Calculated properties

(100)-oriented orthorhombic Hf0.5Zr0.5O2 on amorphous SiO2, Hf atom (bonded to 7 O at 2.04 to 2.29 Å; 2.5 Å from the defect's centre; 1.4 Å into the orthorhombic Hf0.5Zr0.5O2 from the interface) at an O vacancy (charge +2; 0.7 Å into the amorphous SiO2 from the interface) in a stack | HSE (remark: one small model of the interface; the alloy is an ordered stand-in; atoms move off their sites) | Hf IAO charge (ground state): 1.60 e